First-principles data

CaZrSb<sub>2</sub> (R-3m) | MACE-MPA-0 (machine-learned potential) | elastic constant C<sub>44</sub> 43.25 GPa | polycrystalline Poisson's ratio ν (Hill average) 0.242 | v<sub>L</sub> (polycrystal) 4.108 km/s | transverse acoustic velocity v<sub>T</sub> in polycrystalline form 2.395 km/s | Debye temperature Θ<sub>D</sub> from the average sound velocity 259.6 K
Hf<sub>2</sub>SnSiO<sub>8</sub> (Cmm2), +1.5% biaxial strain in the (010) plane | PW91 | hole conductivity effective mass (directional harmonic mean) 2.048 m_e
RePBr (P-6m2) | optB88-vdW (remark: doubtful: it includes the strain energy of another functional's geometry) | formation enthalpy 0.22 eV per atom
TaNb<sub>2</sub>C<sub>3</sub> (C2/c) | PET-OMat-S (machine-learned potential) | G<sub>H</sub> 163.3 GPa | Hill-averaged Young's modulus 413.5 GPa | highest Γ-point phonon frequency of the simulation cell 643.2 1/cm | relative energy vs. Immm ordering 0.779 meV atom⁻¹
Cd2SnGeO6 (R3) | HSE06 | computed lowest direct band-gap energy E<sub>dir</sub> 2.558 eV
SnGeBi<sub>4</sub>Te<sub>8</sub>, ultrathin sheet | optB88-vdW (remark: doubtful) | valence band maximum below the vacuum level 5.34 eV
Sc<sub>2</sub>Sn<sub>2</sub>S<sub>5</sub>, ultrathin sheet | HSE06 | conduction band minimum below the vacuum level 5.26 eV
Ge<sub>2</sub>SbInTe<sub>5</sub> (P3m1) | rVV10 | cell volume per atom 31.0 Å³ per atom
Bi<sub>3</sub>SbTe<sub>6</sub> (R3m) | rev-vdW-DF2 | cell volume per atom 34.2 Å³ per atom
PdPt<sub>3</sub>Si<sub>4</sub> (I4mm) | PBEsol | density of states within about 0.2 eV of the Fermi energy 0.158 states/eV per atom
GaS (R-3m) | PET-MAD-S 1.6 (machine-learned potential) (remark: doubtful: it includes the strain energy of another functional's geometry) | formation enthalpy -0.80 eV per atom; vs measured: GaS (P63/mmc): formation enthalpy = -194.1 kJ/mol (298 K)
CaAg (Cmcm) | revTPSS | density of states within about 0.2 eV of the Fermi energy 0.591 states/eV per atom
Ni<sub>5</sub>Co<sub>4</sub>Pd (P4/m) | PBEsol | magnetization M 1.05 μB per atom
In<sub>5</sub>Al<sub>3</sub>N<sub>8</sub> (P3m1), +0.8% biaxial strain in the (0001) plane | PBE | hole conductivity effective mass (directional harmonic mean) 0.278 m_e | ΔE vs. the undeformed cell 1.325 meV atom⁻¹ | direction-averaged in-plane stress σ<sub>ip</sub> (positive for tension) 2.147 GPa
Li<sub>4</sub>PbSiP<sub>4</sub> (Amm2) | PBE (remark: doubtful: it includes the strain energy of another functional's geometry) | formation enthalpy -0.12 eV per atom
Sc<sub>5</sub>YN<sub>6</sub> (C2/m), +2% uniaxial strain along [100] | PBEsol | density of states within about 0.4 eV of the Fermi energy 0.042 states/eV per atom | ΔE vs. the undeformed cell 4.903 meV atom⁻¹ | uniaxial stress (+ tensile, − compressive) 6.510 GPa